First-principles data

crystal  space group  system  theory  remark  result
rhombohedral CdPbSTe(11-20)  R3m, rhombohedral  8.4 Å thick film  AM05  -  IP 4.83 eV
trigonal InPdHf  P31m, trigonal  Sn replacing In (Sn_In), substituted fraction x = 1/9  PET-MAD-S 1.6 (machine-learned potential)  -  substitution energy E_sub -0.04 eV
monoclinic VLiF6  C2/m, monoclinic  O replacing F (O_F) (site 2 of 2), doped with 16.7% oxygen  DFT-PBEsol  -  cell parameter a 9.140 Å; b lattice parameter 5.452 Å; lattice parameter c 5.882 Å; average distance from the dopant atom to the nearest neighboring atom 1.716 Å; change in average atomic volume 6.280 %
rhombohedral ZnCo2Y(11-20)  R3m, rhombohedral  6.0 Å thick film  DFT-HSE06  -  magnetization M 0.78 μ_B/atom
tetragonal Pt2CoFe(100)  I4/mmm, tetragonal  5.7 Å thick film  DFT-r2SCAN  -  computed band gap 0.00 eV
gamma-InSe  R3m  Li substituting for Se (site 1 of 2), 1 in 14  rVV10  doubtful  substitution energy E_sub 1.12 eV
tetragonal Sr2As  I4/mmm, tetragonal  Ge replacing As (Ge_As), substituted fraction x = 1/10  vdW-DF-C09  -  computed HOMO-LUMO gap 0.000 eV
ScTe  P63/mmc  Zr substituting for Sc, 1 in 16  HISS  -  D(E) averaged from about 0.4 eV below to about 0.4 eV above E_F 0.473 states/eV per atom
Ta4VN5  P-6m2  -  DFT-HSE06  -  D(E) averaged from about 0.4 eV below to about 0.4 eV above E_F 0.040 states/eV per atom
hexagonal Mo3WS4Te4  P-6m2, hexagonal  neutral Mo-site vacancy (V_Mo) (next to 6 Te), 48-atom supercell  DFT-HSE06  doubtful: the moment doesn't fit the electron count, so bands are partly filled on this k-mesh  computed HOMO-LUMO gap 0.000 eV; net spin magnetization integrated over the cell 1 Bohr magnetons; max. atomic spin moment m_s 0.287 Bohr magnetons
triclinic Sn3Si4C3  P1, triclinic  P replacing C (P_C) (site 3 of 3), substituted fraction x = 1/9  DFT-HSE06  -  D(E) averaged from about 0.4 eV below to about 0.4 eV above E_F 0.142 states/eV per atom
orthorhombic Ga2NiO4  Imma, orthorhombic  -  DFT-r2SCAN  not the ground state  cell parameter a 5.782 Å; b lattice parameter 5.905 Å; lattice parameter c 8.248 Å
KICl2  R-3m  neutral I-on-Cl antisite, 28-atom cell  DFT-HSE06  -  mean outward NN displacement Δr around the defect 0.322 Å; largest host-atom relaxation distance 0.423 Å
cubic AlMn4Hf  F-43m, cubic  Zn replacing Mn (Zn_Mn), substituted fraction x = 1/16  DFT-PBEsol  -  D(E) averaged from about 0.4 eV below to about 0.4 eV above E_F 1.159 states/eV per atom; near-E_F spin polarization 7.31 %; max. atomic spin moment m_s 0.510 Bohr magnetons
hexagonal Pt3Hf5  P63/mcm, hexagonal  neutral Hf-site vacancy (V_Hf) (5-fold site), Hf-rich case, periodic cell with 32 atoms  DFT-PBEsol  -  energy of formation 3.30 eV
cubic InPdPtZr(110)  F-43m, cubic  6.9 Å thick film  DFT-r2SCAN  -  avg. NN distance r_NN 2.756 Å; film thickness t from the outermost nuclear positions 4.901 Å; smallest interatomic separation 2.704 Å
orthorhombic Ag3SeF2  Immm, orthorhombic  -  HISS  -  D(E) averaged from about 0.4 eV below to about 0.4 eV above E_F 0.164 states/eV per atom
trigonal ordered Sn0.4375Ge0.4375Si0.125  P3m1, trigonal  In replacing Ge (In_Ge) (site 3 of 7), substituted fraction x = 1/21  SOGGA  doubtful: it includes the strain energy of another functional's geometry  substitution energy E_sub 0.59 eV
CaRhN  P4/mmm  (110) surface, 10.1 Å film  r2SCAN+SOC  -  E_surf 0.84 J/m^2
monoclinic ordered Ge0.5Si0.5O2(001)  P21/c, monoclinic  9.4 Å thick film  DFT-r2SCAN  -  conduction band minimum below the vacuum level 4.14 eV
tetragonal CuNa5O2Te  P4/mmm, tetragonal  neutral Cu self-interstitial (Cu_i), pure-element reservoirs, 36-atom supercell  DFT-r2SCAN  -  energy of formation 2.39 eV
monoclinic Ni3La2Si2(001)  C2/m, monoclinic  17.8 Å thick film  DFT-r2SCAN  -  E_surf 1.42 J/m^2
tetragonal TiCdNa2O4(100)  I-4, tetragonal  10.2 Å thick film  DFT-r2SCAN  -  conduction band minimum below the vacuum level 3.33 eV
trigonal AuIr2La3Mg3  P31m, trigonal  neutral Mg self-interstitial (Mg_i), 27-atom supercell  DFT-r2SCAN  -  D(E) averaged from about 0.4 eV below to about 0.4 eV above E_F 0.599 states/eV per atom
orthorhombic MoTiW2Se8  Pmm2, orthorhombic  Br replacing Se (Br_Se) (next to 1 Mo and 2 W), substituted fraction x = 1/16  DFT-HSE06  doubtful: it includes the strain energy of another functional's geometry  substitution energy E_sub 1.08 eV
orthorhombic NbCuK2S4  Fddd, orthorhombic  Zn replacing Cu (Zn_Cu), substituted fraction x = 1/4  HISS  -  computed widest band gap in the vicinity of the Fermi level 2.183 eV; computed HOMO-LUMO gap 0.838 eV; net spin magnetization integrated over the cell 1 Bohr magnetons; max. atomic spin moment m_s 0.573 Bohr magnetons
monoclinic Al3Pt4La  C2/m, monoclinic  -  AM05  -  D(E) averaged from about 0.4 eV below to about 0.4 eV above E_F 0.306 states/eV per atom
TaPdZn2  P4/mmm  (110) surface, 6.1 Å film  DFT-HSE06  doubtful: it includes the strain energy of another functional's geometry  E_surf 1.86 J/m^2
K6CuSi2O8  P-1  S substituting for O (site 3 of 4), 12.5% S  PBEsol+U+D3(BJ)  -  net spin magnetization integrated over the cell 1 Bohr magnetons; max. atomic spin moment m_s 0.513 Bohr magnetons
orthorhombic PtNbB  Cmcm, orthorhombic  neutral O interstitial (O_i), pure-element reservoirs, 30-atom supercell  DFT-r2SCAN  -  energy of formation 0.79 eV
Sc3Pd2Al3Si  P-62m  (10-10) surface, 12.2 Å film  BLYP  -  D(E) averaged from about 0.2 eV below to about 0.2 eV above E_F 0.570 states/eV per atom
BaMgF4  Cmc21  (010) surface, 14.6 Å film  HSE12  doubtful: it includes the strain energy of another functional's geometry  E_surf 0.32 J/m^2